[r2SCAN] alpha-quartz SiO2 (P3221, no. 154), nearest-neighbor O_i–O_i pair, charge state -2: atoms-in-molecules (AIM) charge of one oxygen atom 3.4 Å from the defect's center = -1.61 e, avg. Bader charge (3 O sites, 3.5 Å from defect center) = -1.61 e, atoms-in-molecules (AIM) charge of one oxygen atom 4.7 Å from the defect's center = -1.60 e
[r2SCAN on r2SCAN+rVV10 geometries] bare alpha-Al2O3 (0001), surface O atom (bonded to H and 3 Al; 0.1 Å below the adsorbate-free surface's top heavy atom) beside reacted H2S (split into SH (on Al) and H (on O)), θ = 0.73 nm⁻² (remark: other products may be lower): ground-state q_Bader(O) = -1.53 e, QTAIM charge of O in the presence of the core hole, including the hole's charge = -0.96 e